Calculated properties

r2SCAN+rVV10 predicts that the BN(0001) [P6₃/mmc]/AlF₃(101̄1) [R3̄c] interface has a work of separation of 0.173 J m-2, a shortest interfacial contact distance of 2.74 Å and a potential step due to the interface dipole of -0.161 eV.
r2SCAN+rVV10 gives the Ni₂Si(001) [Pnma]/TeO₂(100) [P4₁2₁2] interface a shortest interfacial contact distance of 1.59 Å and a potential step due to the interface dipole of 0.426 eV.
r2SCAN+rVV10 predicts that the Y₃Ge₄(001) [Cmcm]/Sr₂Si(001) [Pnma] interface (remark: this method failed a lab check: work of separation) has a work of separation of 1.39 J m-2.
r2SCAN+rVV10 with HSE06 band edges predicts that Pnma SrHfO3(010) on Cmce LaOS(201) has a valence band offset (SrHfO₃ relative to LaOS) of -2.70 eV and a conduction band offset (SrHfO₃ relative to LaOS) of 0.524 eV.
r2SCAN+rVV10 with HSE06 band edges predicts that 1L-GaS in contact with In(001) (remark: this method failed a lab check: a barrier's change between two contacts, against spectra) has an electron barrier height of 0.507 eV and a hole barrier height of 2.77 eV.
r2SCAN+rVV10 with HSE06 band edges gives a NaCl(100) [Fm3̄m]/AlGaAs₂(100) [P4̄m2] [zincblende (110)] stack, fit 2 a valence band offset (NaCl relative to AlGaAs₂) of -3.80 eV and a conduction band offset (NaCl relative to AlGaAs₂) of 1.13 eV.
r2SCAN+rVV10 with HSE06 band edges predicts that P63/mmc NbSe2(0001) on I4/mmm PbF4(001) (remark: this method failed a lab check: a barrier's change between two metals on one substrate) has an electron barrier height of 0.00567 eV and a hole barrier height of 3.75 eV.
r2SCAN+rVV10 gives Pm-3m KMgF3(100) on P4/nmm LaCuOSe(102) a work of separation of 0.910 J m-2, a shortest interfacial contact distance of 2.01 Å and a potential step due to the interface dipole of -0.161 eV.